Calculated properties

compound & symmetry & system & theory & result \\
\hline
intermetallic HfFeInAl4 & P4/mmm, No. 123 & - & r2SCAN & magnetic moment 0.00 μB per atom \\
UO2F2 & R-3m, No. 166 & - & r2SCAN+rVV10 & computed electronic band gap 2.72 eV \\
intermetallic Na2InBi & P4/mmm, No. 123 & - & r2SCAN & magnetic moment 0.00 μB per atom \\
Rb2TaNbO6 & Pmm2 & - & r2SCAN & bulk modulus B0 64 GPa \\
LiCuNbO4 & C2/c & - & r2SCAN+D4 & computed electronic band gap 1.52 eV \\
InAsF6 & R-3m & - & HSE06 & volume per atom 16.9 A^3/atom \\
sodium lanthanum sulfide NaLaS2 & R-3m, No. 166 & - & r2SCAN+rVV10 & formation energy per atom -2.13 eV atom⁻¹ \\
copper manganese fluoride CuMnF4 & I4/mcm, No. 140 & - & HSE06 & maximum on-site magnetic moment 4.42 Bohr magnetons; volume magnetization μ0M 0.68 T \\
cesium yttrium manganese telluride CsYMnTe3 & Cmcm, No. 63 & - & r2SCAN+rVV10 & maximum on-site magnetic moment 4.26 Bohr magnetons; volume magnetization μ0M 0.00 T; magnetic energy difference ΔE = E_other − EFM (lowest-energy other order) -59 meV per magnetic atom \\
Rh3PS4 & Cc, No. 9 & - & r2SCAN & modulus of rigidity (G) 86 GPa; Young modulus 217 GPa \\
SCl4 & C2/m, No. 12 & - & r2SCAN+D4 & mass density 2.01 g/cm3; energy relative to competing phases 51 meV per atom \\
Mg2Al2Se5 & P21 & - & HSE06 & computed direct gap Eg^dir 3.64 eV \\
Gd(OH)3 & P2_1, No. 4 & compare: structure & RPBE against the same structure & DFT-RPBE total energy minus that of the lower structure reported for this attempt 12 meV per atom \\
AlGeSiAs3 & R3m & no spin & r2SCAN & volume per atom 22.4 A^3/atom \\
CrGe & Pnma & - & r2SCAN & mass density 6.82 g/cm3; energy relative to competing phases 79 meV per atom; cohesive energy per atom 3.61 eV atom⁻¹; total density of states (TDOS) at EF 0.57 per eV per atom \\
Li2Ba2OTe2 & I4/mmm, No. 139 & - & r2SCAN+rVV10 & bulk modulus B0 34 GPa \\
CdFeF4 & I41/amd & - & r2SCAN+U & formation energy per atom -2.39 eV atom⁻¹ \\
Pb2SbTe2 & R-3m & - & r2SCAN+rVV10 & volume per atom 33.1 A^3/atom \\
potassium bismuth platinum oxide KBiPt2O6 & C2/m, No. 12 & - & r2SCAN+rVV10 & volume per atom 17.0 A^3/atom \\
ordered MgSe0.5S0.5 & R-3m, No. 166 & - & an optimally tuned hybrid (PBE-based, with a spin-orbit correction) & computed optimally tuned hybrid-functional separation between the lowest direct gap and the fundamental gap 0.95 eV \\
iron indium selenide FeIn2Se4 & R3m, No. 160 & - & r2SCAN+rVV10 & volume per atom 26.0 A^3/atom \\
rubidium sodium cobalt hydride Rb2NaCoH6 & Fm-3m, No. 225 & - & PBE & volume per atom 13.8 A^3/atom \\
potassium nickel manganese oxide K3NiMn2O6 & C2/m, No. 12 & - & r2SCAN+U+rVV10 & magnetic moment 0.00 μB per atom \\
silver zinc hafnium telluride Ag2ZnHfTe4 & P-42m, No. 111 & - & HSE06 & computed electronic band gap 2.20 eV \\